Simulation summary

Bi2AgCa [P4/nmm, no. 129] | r²SCAN+rVV10 | D_calc: 8.79 g/cm³ | ΔE vs. competing phases: 44 meV/atom | energy of cohesion: 3.05 eV per atom | DOS at the Fermi level: 0.44 per eV per atom
Zr8C4O [P-4m2, no. 115] | r2SCAN meta-GGA | D_calc: 6.40 g/cm³ | ΔE vs. competing phases: 72 meV/atom | energy of cohesion: 7.13 eV per atom | DOS at the Fermi level: 0.42 per eV per atom
SnEu3O [Pm-3m, no. 221] | r2SCAN meta-GGA | D_calc: 7.82 g/cm³ | ΔE vs. competing phases: -83 meV/atom | energy of cohesion: 4.27 eV per atom | DOS at the Fermi level: 0.46 per eV per atom
delta′-strontium metasilicate [P21/c, no. 14] | r2SCAN meta-GGA | D_calc: 3.98 g/cm³ | ΔE vs. competing phases: 26 meV/atom | energy of cohesion: 6.24 eV per atom; vs expt.: SrSiO3 (hexagonal SrSiO3): density = 3.65 g/cm³ (single crystal)
Ga8BiGe3Br32 [C2/m, no. 12] | rev-vdW-DF2 | D_calc: 4.04 g/cm³ | ΔE vs. competing phases: 36 meV/atom
Bi2OS2 [P4/nmm, no. 129] | r²SCAN+rVV10 | D_calc: 7.62 g/cm³ | ΔE vs. competing phases: -6 meV/atom | energy of cohesion: 3.58 eV per atom
Na3GdBr6 [P21/c] | r²SCAN+rVV10 | D_calc: 4.05 g/cm³ | ΔE vs. competing phases: 19 meV/atom | energy of cohesion: 3.57 eV per atom
CaP3 (calcium triphosphide) [C2/m, no. 12] | r²SCAN+rVV10 | D_calc: 2.77 g/cm³ | ΔE vs. competing phases: -34 meV/atom | energy of cohesion: 3.98 eV per atom | DOS at the Fermi level: 0.02 per eV per atom
InTi3C [Cmcm, no. 63], non-spin-polarized | r2SCAN meta-GGA | D_calc: 5.81 g/cm³ | energy of cohesion: 5.41 eV per atom | DOS at the Fermi level: 0.725 per eV per atom
Co13Ni16 [I-43m] | r2SCAN meta-GGA | D_calc: 9.04 g/cm³ | ΔE vs. competing phases: 83 meV/atom | energy of cohesion: 4.63 eV per atom | DOS at the Fermi level: 0.83 per eV per atom
Co3Ta [R-3m, no. 166] | r2SCAN meta-GGA | D_calc: 12.54 g/cm³ | ΔE vs. competing phases: 21 meV/atom | energy of cohesion: 5.62 eV per atom | DOS at the Fermi level: 0.75 per eV per atom; vs expt.: Co3Ta (α, Cu3Au type, Pm-3m): density = 12.25 g/cm³ (X-ray density, metastable phase, X-ray diffraction)
Pd3BaS4 [Pm-3n, no. 223] | r²SCAN+rVV10 | D_calc: 6.09 g/cm³ | ΔE vs. competing phases: 118 meV/atom | energy of cohesion: 4.32 eV per atom | DOS at the Fermi level: 0.14 per eV per atom
Ga4Rh5Ta [R-3m, no. 166] | r2SCAN meta-GGA | D_calc: 11.48 g/cm³ | ΔE vs. competing phases: 62 meV/atom | energy of cohesion: 5.31 eV per atom | DOS at the Fermi level: 0.75 per eV per atom
Ca7BaF16 [Fm-3m, no. 225] | r2SCAN meta-GGA | D_calc: 3.52 g/cm³ | ΔE vs. competing phases: 31 meV/atom | energy of cohesion: 5.48 eV per atom
MnFe5Co6 [Immm] | r2SCAN meta-GGA | D_calc: 8.27 g/cm³ | ΔE vs. competing phases: -5 meV/atom | energy of cohesion: 4.81 eV per atom | DOS at the Fermi level: 0.18 per eV per atom
Ru3Mn7 [P21, no. 4] | r2SCAN meta-GGA | D_calc: 7.91 g/cm³ | ΔE vs. competing phases: 32 meV/atom | energy of cohesion: 4.26 eV per atom | DOS at the Fermi level: 0.48 per eV per atom
Tm7TiTa8C16 [P-1] | GGA-PBEsol | D_calc: 12.20 g/cm³ | ΔE vs. competing phases: 18 meV/atom | DOS at the Fermi level: 0.18 per eV per atom
TbBr [R-3m] | r²SCAN+rVV10 | D_calc: 6.55 g/cm³ | ΔE vs. competing phases: 13 meV/atom
Ba3AgCr4P8O32 [P1, no. 1] | r²SCAN+U | D_calc: 3.93 g/cm³ | ΔE vs. competing phases: 40 meV/atom | DOS at the Fermi level: 0.13 per eV per atom
Cd4TeSeS2 [I-42m, no. 121] | r²SCAN+rVV10 | D_calc: 5.33 g/cm³ | ΔE vs. competing phases: 24 meV/atom | energy of cohesion: 2.76 eV per atom
Pt3CoSc4 [Pmmm, no. 47] | r2SCAN meta-GGA | D_calc: 9.91 g/cm³ | ΔE vs. competing phases: 8 meV/atom | energy of cohesion: 5.82 eV per atom | DOS at the Fermi level: 0.31 per eV per atom
ThCr2Ge2C [P4/mmm] | r2SCAN meta-GGA | D_calc: 8.86 g/cm³ | ΔE vs. competing phases: 60 meV/atom | energy of cohesion: 5.09 eV per atom | DOS at the Fermi level: 0.51 per eV per atom
PtCo7 [Fm-3m, no. 225] | r2SCAN meta-GGA | D_calc: 10.90 g/cm³ | ΔE vs. competing phases: 49 meV/atom | energy of cohesion: 4.85 eV per atom | DOS at the Fermi level: 0.81 per eV per atom
CaIn [Pm-3m] | r²SCAN+rVV10 | D_calc: 4.62 g/cm³ | energy of cohesion: 3.01 eV per atom | DOS at the Fermi level: 0.42 per eV per atom